SiO₂(101)-supported In_6 (α-cristobalite phase, 2.4 –OSiMe3 and 2.4 –OH per nm² of surface), most stable cluster geometry obtained, surface reaction not included by r2SCAN+rVV10 (remark: this method missed its lab check; may include a change of the surface itself; includes a change of depth between the clusters) → energy cost of dividing into two surface-bound clusters with 4 and 2 atoms 2.48 eV